Simulation summary

| Crystal | Symmetry | Functional | Result |
|---|---|---|---|
| Hf5NiSn3 | P63/mcm | DFT (PBEsol) | volume 19.8 Å^3/atom |
| Ra4HfO6(11-20) | R-3c, rhombohedral | DFT (r2SCAN) | ionisation energy 3.28 eV |